crystal & symmetry & theory & remark & bulk modulus K [GPa] \\
\hline
BiRuO$_3$ & #161 & PBE & - & 145 \\
ordered Hf$_{0.5}$Ti$_{2.5}$CrN$_4$ & #139 & PET-OMat-S (machine-learned potential) & not the ground state & 245 \\
NaYBi & #139 & MACE-MPA-0 (machine-learned potential) & - & 35 \\
ordered Na$_{0.5}$Li$_{0.5}$H & #123 & r2SCAN+D4 & - & 29 \\
ordered Zn$_{0.25}$Hg$_{0.75}$Te & #215 & RPBE & - & 31 \\
Na$_2$LiSc$_3$N$_3$Cl$_3$ & #8 & PBEsol & - & 65 \\
PdPtSTe & #25 & PET-MAD-S 1.6 (machine-learned potential) & - & 93 \\
ordered AlAs$_{0.8}$Sb$_{0.2}$ & #119 & MACE-MPA-0 (machine-learned potential) & - & 74 \\
BiSbI$_6$ & #149 & PBE+D3(BJ) & - & 11 \\
In2SeS & Pmn21 & r2SCAN+D3(BJ)-ATM & - & 30 \\
LaSi2NbO8 & I-4m2 & MACE-MPA-0 (machine-learned potential) & - & 162 \\
AgCoAlO$_3$ & #44 & CHGNet 0.3.0 (machine-learned potential) & not the ground state & 106 \\